Q: What does HSE06 give for a C atom (bonded to 1 C at 1.55 Å and 3 Si at 1.89 to 1.94 Å; bonded to the added C; 1.3 Å into the 4H-SiC from the interface) at C on Si's site (charge -1; spin moment 1 μB; 2.3 Å into the 4H-SiC from the interface) in a stack of SiO2/4H-SiC(1-100) (remark: one small model of the interface)?
A: The IAO atomic charge of carbon in the electronic ground state is -0.81 e.